Q: What does ωB97M-V/SMD//B3LYP-D4 give for the first intermediate in the aqueous cleavage of the Ge-N bond of Ge(OH)3-NHGeH3 (a cluster model of germanium oxynitride) by acid hydrolysis with H3O⁺ (3 further explicit waters, etchant at 1 mol/L, associative path; at this point: adduct)?
A: The WBI(Ge–N_leaving) is 0.52, the charge of the central Ge in Knizia's intrinsic atomic orbital scheme is 1.71 e and the IAO charge on the leaving N is -0.86 e.

Q: What does ωB97M-V/SMD//B3LYP-D4 give for the first transition state in the aqueous cleavage of the Ge-N bond of Ge(OH)3-NHGeH3 (a cluster model of germanium oxynitride) by OH⁻ (3 further explicit waters, etchant at 1 mol/L, associative path; at this point: Ge-O forms and H transfer)?
A: The WBI(Ge–N_leaving) is 0.78, the charge of the central Ge in Knizia's intrinsic atomic orbital scheme is 1.66 e, the IAO charge on the leaving N is -1.06 e and the forming-bond Ge–O Wiberg index is 0.28.

Q: What does ωB97M-V/SMD//B3LYP-D4 give for the second transition state in the aqueous cleavage of the Ge-N bond of Ge(OH)3-NHGe(OH)3 (a cluster model of the oxidised surface of a nitride of Ge) by F⁻ (3 further explicit waters, etchant at 1 mol/L, associative path; at this point: H transfer)?
A: The WBI(Ge–N_leaving) is 0.51, the charge of the central Ge in Knizia's intrinsic atomic orbital scheme is 1.73 e and the IAO charge on the leaving N is -0.97 e.

Task: estimate the ωB97M-V/SMD//B3LYP-D4 result for the second transition state in the aqueous cleavage of the Ge-N bond of Ge(OH)3-NH2 (a cluster model of the oxidised surface of a nitride of Ge) by HF (3 further explicit waters, etchant at 1 mol/L, associative path; at this point: Ge-N breaks) (remark: a structure keeps a stray imaginary mode).
Answer: WBI(Ge–N_leaving) 0.08, charge of the central Ge in Knizia's intrinsic atomic orbital scheme 1.81 e and IAO charge on the leaving N -0.85 e

Task: estimate the ωB97M-V/SMD//B3LYP-D4 result for the second intermediate in the aqueous cleavage of the Ge-N bond of Ge(OH)3-NH2 (a cluster model of the oxidised surface of a nitride of Ge) by OH⁻ (3 further explicit waters, etchant at 1 mol/L, associative path; at this point: adduct).
Answer: WBI(Ge–N_leaving) 0.40, charge of the central Ge in Knizia's intrinsic atomic orbital scheme 1.69 e and IAO charge on the leaving N -0.75 e

Q: What does ωB97M-V/SMD//B3LYP-D4 give for Ge(OH)3-NHGeH3 in an aqueous medium (before any attack on the bond shown by the dash)?
A: The WBI(Ge–N_leaving) is 0.89, the charge of the central Ge in Knizia's intrinsic atomic orbital scheme is 1.73 e, the IAO charge on the leaving N is -1.09 e, the orbital energy of the HOMO is -9.652 eV and the lowest unoccupied MO energy (orbital may be spatially diffuse) is 0.614 eV.

Task: estimate the ωB97M-V/SMD//B3LYP-D4 result for the third intermediate in the aqueous cleavage of the Ge-N bond of Ge(OH)3-NH2 (a cluster model of the oxidised surface of a nitride of Ge) by F⁻ (3 further explicit waters, etchant at 1 mol/L, associative path; at this point: adduct).
Answer: WBI(Ge–N_leaving) 0.40, charge of the central Ge in Knizia's intrinsic atomic orbital scheme 1.69 e, IAO charge on the leaving N -0.75 e and Wiberg index of the Ge–F bond just formed 0.46

Task: estimate the ωB97M-V/SMD//B3LYP-D4 result for Ge(OH)3-NH2 in an aqueous medium (before any attack on the bond shown by the dash).
Answer: WBI(Ge–N_leaving) 0.89, charge of the central Ge in Knizia's intrinsic atomic orbital scheme 1.74 e, IAO charge on the leaving N -0.99 e, orbital energy of the HOMO -10.441 eV and lowest unoccupied MO energy (orbital may be spatially diffuse) 0.581 eV

Task: estimate the ωB97M-V/SMD//B3LYP-D4 result for the second transition state in the aqueous cleavage of the Ge-N bond of Ge(OH)3-NHGeH3 (a cluster model of germanium oxynitride) by OH⁻ (3 further explicit waters, etchant at 1 mol/L, associative path; at this point: H transfer).
Answer: WBI(Ge–N_leaving) 0.62, charge of the central Ge in Knizia's intrinsic atomic orbital scheme 1.67 e and IAO charge on the leaving N -0.92 e

Q: What does ωB97M-V/SMD//B3LYP-D4 give for the first intermediate in the aqueous cleavage of the Ge-N bond of Ge(OH)3-NHGe(OH)3 (a cluster model of the oxidised surface of a nitride of Ge) by F⁻ (3 further explicit waters, etchant at 1 mol/L, associative path; at this point: adduct)?
A: The WBI(Ge–N_leaving) is 0.74, the charge of the central Ge in Knizia's intrinsic atomic orbital scheme is 1.71 e, the IAO charge on the leaving N is -1.08 e and the Wiberg index of the Ge–F bond just formed is 0.44.

Task: estimate the ωB97M-V/SMD//B3LYP-D4 result for the second transition state in the aqueous cleavage of the Ge-N bond of Ge(OH)3-NH2 (a cluster model of the oxidised surface of a nitride of Ge) by acid hydrolysis with H3O⁺ (3 further explicit waters, etchant at 1 mol/L, associative path; at this point: H transfer).
Answer: WBI(Ge–N_leaving) 0.46, charge of the central Ge in Knizia's intrinsic atomic orbital scheme 1.72 e and IAO charge on the leaving N -0.75 e

Task: estimate the ωB97M-V/SMD//B3LYP-D4 result for the third transition state in the aqueous cleavage of the Ge-N bond of Ge(OH)3-NHGe(OH)3 (a cluster model of the oxidised surface of a nitride of Ge) by OH⁻ (3 further explicit waters, etchant at 1 mol/L, associative path; at this point: H transfer).
Answer: WBI(Ge–N_leaving) 0.33, charge of the central Ge in Knizia's intrinsic atomic orbital scheme 1.66 e and IAO charge on the leaving N -0.91 e

Task: estimate the ωB97M-V/SMD//B3LYP-D4 result for the second transition state in the aqueous cleavage of the Ge-N bond of Ge(OH)3-NHGe(OH)3 (a cluster model of the oxidised surface of a nitride of Ge) by HF2⁻ (3 further explicit waters, etchant at 1 mol/L, associative path; at this point: H transfer).
Answer: WBI(Ge–N_leaving) 0.65, charge of the central Ge in Knizia's intrinsic atomic orbital scheme 1.72 e and IAO charge on the leaving N -1.01 e

Task: estimate the ωB97M-V/SMD//B3LYP-D4 result for the third transition state in the aqueous cleavage of the Ge-N bond of Ge(OH)3-NH2 (a cluster model of the oxidised surface of a nitride of Ge) by HF2⁻ (3 further explicit waters, etchant at 1 mol/L, associative path; at this point: Ge-N breaks).
Answer: WBI(Ge–N_leaving) 0.10, charge of the central Ge in Knizia's intrinsic atomic orbital scheme 1.77 e and IAO charge on the leaving N -0.84 e